compound, symmetry, functional, theoretical smallest direct gap [eV]
monoclinic diboron trioxide, #9, DFT-r2SCAN, 7.23
orthorhombic dilithium metasilicate, #36, DFT-HSE06, 7.50